Simulation summary

DFT-HSE06 run on PbSe (P-3m1), neutral Pb vacancy, 36-atom cell, Pb-rich (remark: doubtful: it includes the strain energy of another functional's geometry) finished: formation enthalpy = 1.78 eV
DFT-r2SCAN run on Y6AuSe5(010) slab (C2/m), 18.2 Å slab (remark: doubtful: it includes the strain energy of another functional's geometry) finished: surface formation energy = 0.94 J/m^2
DFT-r2SCAN run on Mg2YSi2 (P4/mmm), neutral antisite Si on the Mg sublattice (SiMg) (site 2 of 2), relative to the pure elements, supercell of 30 atoms finished: formation enthalpy = 1.31 eV
HSEsol run on InGa3PAs3(010) slab (P1), 8.1 Å slab finished: computed band gap = 1.70 eV
MS0 run on HfAuZn4 (P6/mmm) (remark: doubtful: it includes the strain energy of another functional's geometry) finished: ΔEf = -0.27 eV atom⁻¹
r²SCAN+D3(BJ) run on SnSi4C2Ge3 (Imm2) finished: ΔEf = 0.27 eV atom⁻¹
DFT-r2SCAN run on WMo9 (P4/mmm), (110) surface, 8.9 Å film (remark: doubtful) finished: average DOS within approximately ±0.2 eV of the Fermi level = 0.857 states/eV per atom
DFT-PBEsol run on Mg2CdHgSe4 (P3m1) finished: V/N = 27.3 Å3/atom
DFT-r2SCAN run on LiMnSb (P4/nmm), neutral antisite Li on the Mn sublattice (LiMn), relative to the pure elements, supercell of 24 atoms finished: formation enthalpy = -0.13 eV
r²SCAN+rVV10 run on PtPdTe3S, Ni substituting for Pt in a sheet, 1 in 4 finished: substitution energy E_sub = 0.51 eV
TASK run on Mg2IrInO6 (R3), neutral Ir self-interstitial (Ir_i), cell size N_atoms = 40 (remark: not the ground state) finished: net μ_spin per cell = 3 μ_B, largest on-site spin moment = 0.745 μ_B
DFT-HSE06 run on A15 Nb3In, Ni-for-In substitution (NiIn), 1 of 8 replaced finished: substitution energy E_sub = 0.39 eV
GFN1-xTB (tight binding) run on TiNbSe4 (C2/m) finished: average DOS within approximately ±0.4 eV of the Fermi level = 1.328 states/eV per atom
DFT-HSE06 run on Y2PdGa2(010) slab (C2/m), 8.6 Å slab finished: average DOS within approximately ±0.2 eV of the Fermi level = 0.583 states/eV per atom
DFT-r2SCAN run on CuGa2PSeS (C2221) finished: ΔEf = -0.60 eV atom⁻¹
DFT-PBEsol run on RbAg3Se2 (P-3m1), Br-for-Se substitution (BrSe), 1 of 12 replaced finished: substitution energy E_sub = 0.82 eV
DFT-r2SCAN run on BaCuGe3(100) slab (I4mm), 9.0 Å slab finished: E_vac − EF = 3.56 eV
DFT-HSE06 run on Pb2HgSnTeSe3 (Pm) finished: average DOS within approximately ±0.4 eV of the Fermi level = 0.071 states/eV per atom
DFT-r2SCAN run on MgMn2Zn3Se6 (P-62m) finished: V/N = 23.4 Å3/atom
MS1 run on AuCu2GaS4 (I-42m), neutral S self-interstitial (S_i), cell size N_atoms = 32 finished: average DOS within approximately ±0.4 eV of the Fermi level = 0.513 states/eV per atom
PET-OMat-S (machine-learned potential) run on Ti2RhPdGa2 (P-6m2), neutral Ga vacancy defect (VGa) (next to 3 Pd, 2 Rh and 6 Ti), relative to the pure elements, supercell of 36 atoms finished: formation enthalpy = 1.91 eV
HISS run on LaVOSe2 (C2/m), Co substituting for V (12-fold site), 1 in 6 finished: net μ_spin per cell = 12.5 μ_B, largest on-site spin moment = 2.643 μ_B
DFT-PBEsol run on FeSeO3F (P21/c), N-for-O substitution (NO) (site 1 of 3), 1 of 24 replaced (remark: not the ground state) finished: substitution energy E_sub = 3.49 eV
DFT (LDA) run on K2PdS2(010) slab (Cmc21), 5.7 Å slab (remark: doubtful: it includes the strain energy of another functional's geometry) finished: surface formation energy = 0.43 J/m^2